Crystal & Space group & Case & Method & Remark & Result \\
\hline
Fe₆CoGe & P4/mmm & neutral vacancy on the Fe sublattice (site 1 of 3), 32-atom cell, chemical potentials of the pure elements & r²SCAN & - & energy of formation 1.40 eV \\
Y2ScInN4 & Pmm2 & Cd substituting for In, 1 in 4 & optB88-vdW & doubtful: the moment doesn't fit the electron count, so bands are partly filled on this k-mesh & cell spin magnetic moment 0.529 μ_B; max. atomic spin moment ms 0.066 μ_B \\
TiCu₃AgAl & Amm2 & - & r²SCAN & - & mean atomic volume 13.7 Å³/atom \\
Pd3Ge & Pnma & (010) surface, 3.9 Å film & r²SCAN & - & mean density of states in a window of roughly ±0.2 eV centred on EF 0.502 states/eV per atom \\
Mo2Te3Se & - & sheet & SCAN & doubtful & electron affinity 3.63 eV \\
NiAl₅ & - & (110)-oriented film, ≈8 Å thick, Al → Cu substitution at the outermost Al sites & PBEsol & - & calculated bandgap 0.00 eV \\
Sr₃AsSb & Pmmn & - & HSE06 & - & lattice constant a 4.765 Å; lattice parameter b 7.673 Å; lattice parameter c 9.755 Å; mass density 4.279 g/cm³; mean nearest-neighbour distance 3.173 Å; minimum interatomic distance 3.156 Å \\
InGa₃Al₂P₆ & C2 & (100) slab, film thickness 17.6 Å & MACE-MPA-0 (machine-learned potential) & - & surface formation energy 0.73 J m-2 \\
Ag2AlGaTe4 & I-4 & - & PBEsol & - & mean atomic volume 29.9 Å³/atom \\
GaAl₂P₂Sb & Cm & (010) slab, film thickness 8.0 Å & HSE06 & - & electron affinity 4.00 eV \\
Cd₄HgO₅ & I4/m & (001) slab, film thickness 4.7 Å & N12 & doubtful & workfunction 4.89 eV \\
In3P2Sb & Cm & Pb substituting for In (site 6 of 6), 1 in 18 & PBEsol & doubtful & substitution energy 1.03 eV \\
CoAuCu4Sn6 & P-3m1 & (10-10) surface, 7.1 Å film & HSE06 & - & calculated bandgap 0.00 eV \\
SrCa8Mg4 & I4/mmm & Ba substituting for Ca (12-fold site), 12.5% Ba & r²SCAN & - & lattice constant a 12.13 Å; lattice parameter c 6.861 Å; ⟨dNN⟩ (dopant site, 12-fold coordination) 3.866 Å; relative change in mean atomic volume 3.638 % \\
BaCoSi & P4/nmm & - & PBEsol & - & magnetic moment 0.04 μB/atom \\
Pd₆Al₅ & Immm & (001) slab, film thickness 6.4 Å & r2SCAN+rVV10+SOC & doubtful: it includes the strain energy of another functional's geometry & surface formation energy 1.58 J m-2 \\